Calculations on the (0 1 0) face of LiSbSe$_2$ [P2$_1$/m, no. 11] (film 14.4 angstroms in thickness) with rev-vdW-DF2 (remark: doubtful: it includes the strain energy of another functional's geometry) yield a specific surface energy of 0.25 J m-2.
Calculations on SnS$_2$ [Fd$\bar{3}$m, no. 227] with DFT-PBE yield an enthalpy of formation of -0.36 eV per atom. When SnS2 (P-3m1) is measured, the formation enthalpy is -167.4 kJ/mol (298 K).